First-principles data

Task: estimate the DFT-PBEsol result for β-Nb2C.
Answer: density of states within about 0.2 eV of the Fermi level 0.470 states/eV per atom

Task: estimate the DFT-PBEsol result for Ca4Sn2TeSe5 (C2/m) (remark: doubtful: it relaxed to a cell whose proportions differ from the given one's by over 8%).
Answer: volume 26.9 Å³/atom

Task: estimate the WC result for NaAu2AlF6 (R-3).
Answer: formation energy -1.97 eV/atom

Task: estimate the DFT-HSE06 result for WZr2TiN2 (Amm2).
Answer: calculated band gap 0.00 eV

Task: estimate the SevenNet-l3i5+D3(BJ) (machine-learned potential) result for MgCdHg3S5 (R3m) (remark: without LO-TO splitting).
Answer: highest zone-center phonon 350 cm-1

Q: What does rVV10 give for HgAlSCl (P3m1)?
A: The elastic constant C13 is 6.85 GPa, the elastic constant C33 is 28.22 GPa, the elastic constant C44 is 4.25 GPa and the Poisson's ratio (Hill average) is 0.291.

Task: estimate the WC result for fluorite-type PtAl2 (remark: doubtful).
Answer: density of states within about 0.4 eV of the Fermi level 0.348 states/eV per atom

Task: estimate the r2SCAN-L result for SnPb4S2Te3 (Cm).
Answer: calculated smallest direct gap 0.829 eV